Computed values

rev-vdW-DF2 predicts that the cyclic adsorbate cyclo[CCH2CH(O)CHCHCH] on a Mo(110) slab has a q_ads (Bader) of -1.81 e, an adsorbate-induced work function change, one adsorbate per 1.12 nm² of -0.77 eV and a highest-frequency harmonic mode of the adsorbate of 3039 cm⁻¹.